Calculated properties

Ge1 In4 O4 [Cmc21] by SevenNet-l3i5 (machine-learned potential) → ΔHf -1.04 eV/atom